DFT results

amorphous Si0.5Sc0.26Sr0.18Ta0.06O0.914N0.537 by r2SCAN (remark: a learned potential made the glass) → formation energy -2.486 eV atom⁻¹
amorphous (SiO2)0.658(Ta2O5)0.302(Al2O3)0.04 by r2SCAN (remark: a learned potential made the glass) → formation energy -2.935 eV atom⁻¹